First-principles data

## non-crystalline In-Ga oxide of metal composition In:Ga = 2:1, In atom (bonded to 6 O; 3.83 Å from the defect) at interstitial H (charge -1; as H on metal; nearest metals Ga at 1.6 Å, In at 2.3 Å, In at 2.9 Å, In at 3.5 Å and In at 3.6 Å)
LAK on r2SCAN geometries results
remark: such values missed their lab check, which had only other elements; a learned potential made the glass; usually not the lowest form at this charge; includes a lasting rearrangement of the glass
¹¹⁵In nuclear quadrupole coupling constant (C_Q): 184 MHz

## non-crystalline In-Zn oxide of metal composition In:Zn = 2:1, In atom (with a share of the trapped electrons; neighbours O at 2.19, 2.20, 2.21 and 2.21 Å; nearest metal Zn at 2.62 Å; 3.95 Å from the defect) at interstitial H (charge -1; as a hydroxyl; nearest metals Zn at 2.5 Å, In at 2.6 Å, In at 2.6 Å, Zn at 2.7 Å and In at 2.9 Å)
HSE06 on r2SCAN geometries results
remark: such values missed their lab check, which had only other elements; a learned potential made the glass; it may ionize in a larger cell; metals trap two of the electrons, and in HSE06 such forms are almost never as stable as charge +1; includes a lasting rearrangement of the glass
¹¹⁵In nuclear quadrupole coupling constant (C_Q): -113 MHz
quadrupolar asymmetry parameter η_Q: 0.29

## a-In–Ga–Zn–O with cation ratio In:Ga:Zn = 10:1:1, In atom (bonded to 5 O; 2.64 Å from the defect) at interstitial H (charge -1; as a hydroxyl; nearest metals In at 2.6 Å, In at 2.6 Å, In at 2.8 Å, In at 2.9 Å and Zn at 2.9 Å)
HSE06 on r2SCAN geometries results
remark: such values missed their lab check, which had only other elements; a learned potential made the glass; metals trap two of the electrons, and in HSE06 such forms are almost never as stable as charge +1; includes a lasting rearrangement of the glass
¹¹⁵In nuclear quadrupole coupling constant (C_Q): 243 MHz

## non-crystalline In-Ga oxide of metal composition In:Ga = 3:1, In atom (bonded to 5 O; to 6 O without the defect; 2.43 Å from the defect) at interstitial H (charge -1; as a hydroxyl; nearest metals Ga at 2.3 Å, In at 2.4 Å, Ga at 2.6 Å, In at 2.6 Å and In at 3.4 Å)
DFT (r2SCAN) results
remark: such values missed their lab check, which had only other elements; a learned potential made the glass; it may ionize in a larger cell; metals trap two of the electrons, and in HSE06 such forms are almost never as stable as charge +1
¹¹⁵In nuclear quadrupole coupling constant (C_Q): 313 MHz
quadrupolar asymmetry parameter η_Q: 0.13

## a-In–Ga–Zn–O with cation ratio In:Ga:Zn = 3:2:1, In atom (bonded to 5 O; 3.48 Å from the defect) at an O vacancy holding one H (charge -1; as H on metal; the missing O was bonded to 3 In; nearest metals In at 1.9 Å, In at 2.0 Å, In at 2.4 Å, In at 3.0 Å and Ga at 3.5 Å)
DFT (r2SCAN) results
remark: such values missed their lab check, which had only other elements; a learned potential made the glass; metals trap two of the electrons, and in HSE06 such forms are almost never as stable as charge +1
¹¹⁵In nuclear quadrupole coupling constant (C_Q): -100 MHz
quadrupolar asymmetry parameter η_Q: 0.61